Simulation summary

Crystal  System  Method  Remark  ¹⁷O QCC (C_Q) [MHz]
amorphous InGaZnO4 of low density (4.75 g/cm³)  O atom (bonded to 1 In, 1 Ga and 1 Zn at 1.84 to 2.12 Å), defect-free, quenched sample 8  HSE06 on r2SCAN geometries  such values missed their lab check; a learned potential made the glass  -4.42